With r2SCAN + spin-orbit coupling, we obtain for CaGa₂Se₂S₂ (space group No. 66) a r2SCAN gap with SOC of 2.50 eV.
Calculations on C₈H₂₄Cl₂N₂O (space group No. 15) with r2SCAN + spin-orbit coupling yield a r2SCAN gap with SOC of 6.03 eV.
Calculations on CsTl₂Bi₂Cl₉ (space group No. 164) with r2SCAN + spin-orbit coupling yield a r2SCAN gap with SOC of 2.13 eV.
Calculations on BaSrMgSbAs (space group No. 36) with r2SCAN + spin-orbit coupling yield a r2SCAN gap with SOC of 1.29 eV.